LiBa2Sr2Bi3O12 (Fmmm)
functional: optB88-vdW
remark: doubtful: it includes the strain energy of another functional's geometry
ΔH_mix relative to LiBa4Bi3O12 (Im-3m) and LiSr4Bi3O12 (Im-3m): 1.506 meV per atom